r²SCAN+rVV10//rev-vdW-DF2 predicts that the elementary step Si₃H₈* → SiH₃SiHSiH₃* + H* on CoSi(100) (Co/Si termination, CO precoverage 3.4 nm⁻²) (1.17 nm² of surface per periodic cell) (remark: the same calculation in rev-vdW-DF2 missed its lab check on clean surfaces' barriers; the barrier may be too low, as DFT didn't follow the whole path; the slab's lower magnetic state isn't used) has a transition-state energy relative to the gas-phase reactant of -2.64 eV.
r²SCAN+rVV10//rev-vdW-DF2 predicts that the reaction H2O2* → 2 OH* on Rh(111) precovered with 1.3 hfac per nm² (1.57 nm² cell, hfac: hexafluoroacetylacetonate) (remark: the same calculation in rev-vdW-DF2 missed its lab check on clean surfaces' barriers; any barrier to entering the layer is left out; the saddle is mainly another motion than the bond's breaking; the slab's lower magnetic state isn't used) has a transition-state energy relative to the gas-phase reactant of -1.20 eV.
optB88-vdW//rev-vdW-DF2 gives the reaction O2* → 2 O* on Ru(0001) precovered with 2.9 PF3 per nm² (1.02 nm² cell) (remark: the same calculation in rev-vdW-DF2 missed its lab check on clean surfaces' barriers; any barrier to entering the layer is left out; the saddle is mainly another motion than the bond's breaking) a transition-state energy relative to the gas-phase reactant of -2.08 eV.
r²SCAN+rVV10//rev-vdW-DF2 predicts that H transfer to the surface (W(CH₃)₆* → W(CH₂)(CH₃)₅* + H*) on the Si-terminated (112) slab of tetragonal WSi₂ with a preadsorbed Cl layer of 6.4 atoms nm⁻² (1.24 nm² of surface per periodic cell) (remark: the same calculation in rev-vdW-DF2 missed its lab check on clean surfaces' barriers; the layer has a lower arrangement that the search missed; the surface itself rearranges; the layer rearranges into a higher form than its reference, and a lower one may exist; may include a further rebuilding of the surface; only an estimate, as no saddle converged) has a transition-state energy relative to the gas-phase reactant of 0.65 eV.
RPBE//rev-vdW-DF2 predicts that the decomposition of MoCl₅* to MoCl₄* + Cl* over silicon-terminated Mo₃Si(110) with preadsorbed hydrogen (14.8 atoms/nm²) (1.35 nm² of surface per periodic cell) (remark: the layer rearranges into a higher form than its reference, and a lower one may exist; a lower path, on which other bonds change too, may exist; any barrier to entering the layer is left out) has a transition-state energy relative to the gas-phase reactant of -1.05 eV.
optB88-vdW//rev-vdW-DF2 gives the reaction SiH3F* → SiH2F* + H* on Co/Si-terminated CoSi2(110) (remark: the same calculation in rev-vdW-DF2 missed its lab check; it probably has a faster way to split; a reactant or product has no intact minimum) a transition-state energy relative to the gas-phase reactant of 0.11 eV.
rev-vdW-DF2 gives the reaction MoO2F2* → MoOF2* + O* on Mo(110) precovered with 10.7 CO per nm² (1.12 nm² cell) (remark: this method missed its lab check on clean surfaces' barriers; the layer rearranges into a higher form than its reference, and a lower one may exist; any barrier to entering the layer is left out) a transition-state energy relative to the gas-phase reactant of -1.30 eV.
rev-vdW-DF2 predicts that the decomposition of SiCl₂I₂* to SiClI₂* and Cl* on the Sc/Si-terminated (010) surface of ScSi indexed with c < a < b (remark: this method missed its lab check; a lower path, on which other bonds change too, may exist; it probably has a faster way to split; only an estimate, as no saddle converged; a reactant or product has no intact minimum) has a transition-state energy relative to the gas-phase reactant of -0.71 eV.
RPBE//rev-vdW-DF2 predicts that CH₃CHCH₂* → CH₃CCH₂* + H* on Al/Cu-terminated θ-CuAl₂(101) has a transition-state energy relative to the gas-phase reactant of 1.61 eV.
optB88-vdW//rev-vdW-DF2 predicts that the reaction Ir(CH2CHCHCH2)(Cp)* → Ir(cyclo[CCHCHCHCH])(CH2CHCHCH2)* + H* on Ir(111) precovered with 5.6 CO per nm² (1.61 nm² of surface per periodic cell) (remark: the same calculation in rev-vdW-DF2 missed its lab check on clean surfaces' barriers; the barrier may be too low, as DFT didn't follow the whole path; any barrier to entering the layer is left out) has a transition-state energy relative to the gas-phase reactant of -0.84 eV.
r²SCAN+rVV10//rev-vdW-DF2 gives the reaction SiH₃Cl* → SiH₂Cl* + H* on Si-terminated MnP-type RhSi(011) (axes b < a < c) precovered with 10.1 F per nm² (1.58 nm² of surface per periodic cell) (remark: the same calculation in rev-vdW-DF2 missed its lab check on clean surfaces' barriers; the layer has a lower arrangement that the search missed; the saddle has no imaginary mode on a rigid slab; the surface itself rearranges; counts from the reactant's rearranged layer; may include a further rebuilding of the surface; any barrier to entering the layer is left out; the saddle is mainly another motion than the bond's breaking) a transition-state energy relative to the gas-phase reactant of -0.55 eV.
rev-vdW-DF2 gives the reaction SiH2I2* → SiH2I* + I* on Ni-terminated δ-Ni2Si(100) (axes b < a < c) precovered with 5.7 I per nm² (1.05 nm² of surface per periodic cell) (remark: this method missed its lab check on clean surfaces' barriers; a lower path, on which other bonds change too, may exist) a transition-state energy relative to the gas-phase reactant of -0.25 eV and an ETS(covered) − ETS(clean), both relative to the gas phase of 2.09 eV.